| compound | symmetry | system | functional | remark | result | expt. |
|---|---|---|---|---|---|---|
| CdI2-type titanium ditelluride | - | - | PW91 | - | DOS near E_F (about ±0.2 eV) 0.473 states/eV per atom; mean Fermi velocity ⟨v_F⟩ 4.561 10⁵ m/s | - |
| Mg3Zn2O5 | Immm | (001) surface, 7.5 Å film | PBE+D3(BJ) | - | EA 3.10 eV | - |
| SnGe5Si2 | P3m1 | neutral silicon-site vacancy (next to 1 Ge and 3 Sn), 32 atoms per supercell, pure elements as reference | DFT-PBE | - | E_form 1.14 eV | - |
| Ti2NCl | P-6m2 | (11-20) surface, 9.0 Å film | DFT (LDA) | - | workfunction 3.45 eV | - |
| B1 magnesium selenide | - | (110) surface, 9.7 Å thick layer | r2SCAN+D3(BJ) | - | EA 3.59 eV | - |
| MnSb4 | C2/m | (110) surface, 11.8 Å film | DFT-PBE | - | average distance from each atom to its closest neighbor 2.676 Å; film thickness t from the outermost nuclear positions 11.24 Å; minimum nearest-neighbour distance 2.610 Å | - |
| HfTiMo2Si4 | C2/m | - | AM05 | - | DOS near E_F (about ±0.4 eV) 0.394 states/eV per atom | - |
| Ta3MoGe4Si4 | I4mm | - | DFT-PBE | - | DOS near E_F (about ±0.4 eV) 0.278 states/eV per atom | - |
| CsK3F4 | Pm-3m | - | rSCAN | doubtful: it includes the strain energy of another functional's geometry | mixing energy relative to CsF and KF in the Fm-3m structure 60.25 meV per atom | - |
| ZnIn2Se4 | I-4 | under +0.75% of biaxial strain in the (001) plane | DFT-PBEsol | - | lattice parameter along the a axis 5.718 Å; length of lattice vector c 11.41 Å | unstrained ZnIn2Se4 (defect chalcopyrite, I-4): a = 5.711, c = 11.42 Å (298 K) |
| pyrite-type NiS2 | Pa-3 | (001) surface, 8.3 Å film | DFT (r2SCAN) | - | DOS near E_F (about ±0.2 eV) 0.615 states/eV per atom | - |
| In2S3 | R-3c | (0001) surface, 8.9 Å film | PBEsol+D3(BJ) | doubtful: it includes the strain energy of another functional's geometry | surface energy per unit area 0.32 J/m^2 | - |
| cesium tin(IV) iodide double perovskite | - | - | HSE03 | - | computed largest energy gap near the Fermi level 2.400 eV; computed electronic gap between occupied and empty levels 0.841 eV | - |
| 3C-silicon carbide | F-43m | (110) surface, H-passivated thin film, t = 9.2 Å | DFT (r2SCAN) | - | EA 2.90 eV | - |
| AgAlSSe | Cc | (010) surface, 4.1 Å film | DFT-PBEsol | - | average distance from each atom to its closest neighbor 2.341 Å; film thickness t from the outermost nuclear positions 3.307 Å; minimum nearest-neighbour distance 2.235 Å | - |
| InGaSe2 | R3m | - | HSE06@PBE | - | computed minimum direct band gap 0.962 eV | - |